HSE06 predicts that C-site S paired with Si-site Be in 4H-SiC (in its lowest form at each charge) (remark: not checked against measurements) has a lowest principal elastic dipole moment at charge 0 (positive sign: defect expands the lattice) of 9.0 eV, an intermediate eigenvalue of the elastic dipole tensor in charge state 0 (positive for lattice expansion) of 9.7 eV and a largest principal value of the elastic dipole tensor in charge state 0 (positive for lattice expansion) of 9.9 eV.